First-principles data

Within r2SCAN+rVV10, the reaction Ta(NMe2)5 → Ta(NMe2)4* + NMe2* (Ta(NMe2)5 = pentakis(dimethylamido)tantalum) at a full inhibitor layer of (dimethylamino)trimethylsilane (bound by SiMe3(NMe2) → SiC5H14N* + ½ H2; 2.0 per nm²) on clean W(110) (A = 1.48 nm² per cell) (remark: the inhibitors move aside, over an unknown barrier) is found to have a Bader charge on the reacting W atom in the transition state of 0.29 e, a Bader charge on the reacting Ta atom in the transition state of 2.50 e and a Bader charge on the reacting N atom in the transition state of -1.18 e.